First-principles data

[HSE06 on r2SCAN geometries] amorphous In-Zn oxide (In:Zn = 5:1), In atom (bonded to 6 O; 3.46 Å from the defect) at interstitial H (charge -1; as H on metal; nearest metals In at 1.7 Å, In at 2.5 Å, In at 3.1 Å, In at 3.3 Å and In at 3.4 Å) (remark: such values missed their lab check, which had only other elements; a learned potential made the glass; usually not the lowest form at this charge; includes a lasting rearrangement of the glass): quadrupole coupling constant C_Q of ¹¹⁵In = 267 MHz